Q: What does DFT (r2SCAN) give for substitutional Cu on the Pt site (site 2 of 2) in orthorhombic CoPt2NiAl4 (space group Amm2) (+1.5% biaxial strain in the (001) plane (indexed on the ordered cell), 25% Cu doping)?
A: The D(E) averaged from about 0.4 eV below to about 0.4 eV above EF is 0.326 states/eV per atom, the spin polarisation near the Fermi level is -9.76 %, the total spin magnetic moment of the cell is 2.734 Bohr magnetons and the maximum local spin moment is 1.304 Bohr magnetons.

Q: What does PBE+D3(BJ) give for a nanosheet of rhombohedral BiSbSTe2 (space group R3m) (1 monolayer)?
A: The calculated minimum direct band gap is 0.967 eV.

Q: What does DFT-PBEsol give for SnSi4C5 (space group P3m1)?
A: The a is 3.174 angstrom and the lattice constant c is 13.06 angstrom.

Q: What does RPBE give for the (10-10) facet of rhombohedral NiMn (space group R-3m) (7.7 Å thin film) (remark: doubtful)?
A: The D(E) averaged from about 0.2 eV below to about 0.2 eV above EF is 1.869 states/eV per atom.

Q: What does DFT (LDA) give for the (100) facet of gamma-phosphorus(V) nitride (5.2 Å thin film)?
A: The ionization potential (IP) is 6.95 eV.

Task: estimate the SevenNet-l3i5 (machine-learned potential) result for a neutral Se interstitial in ZrSeTe (space group P3m1) (27-atom cell, from the pure elements) (remark: doubtful: it includes the strain energy of another functional's geometry).
Answer: defect formation enthalpy ΔHf 1.50 eV

Task: estimate the DFT-PBEsol result for the (10-10) facet of hcp metallic silver (12.3 Å thin film).
Answer: ⟨dNN⟩ 2.825 angstrom, vertical distance between the film's topmost and bottommost nuclei 10.56 angstrom and minimum interatomic distance 2.794 angstrom

Q: What does hybrid DFT (HSE06) give for the (11-20) surface of PbSnSTe (space group R3m) (6.5 Å film)?
A: The conduction band minimum below the vacuum level is 3.89 eV.